First-principles data

| compound | system | functional | remark | greatest force pulling the F back [eV/Å] | rise of the F at the greatest force [Å] | angle of its flight from the normal (as the F comes clear) [degrees] | kinetic energy of its lateral motion (as the F comes clear) [eV] | kinetic energy of the slab (as the F comes clear) [eV] | largest displacement in the slab (as the F comes clear) [Å] |
|---|---|---|---|---|---|---|---|---|---|
| clean amorphous HfO₂ after addition of HF at 0.8 nm⁻² | recoil ejection of F from the surface, single trajectory, F bonded to 1 surface Hf atom and 0.21 Å lower than the highest atom, given 7.94 eV of kinetic energy along the outward normal, 1.19 nm² supercell, T = 0 K | r2SCAN molecular dynamics | the fragment may still share charge with the slab where its flight was stopped; a learned potential made the glass | 3.58 | 0.54 | 7 | 0.04 | 0.20 | 0.24 |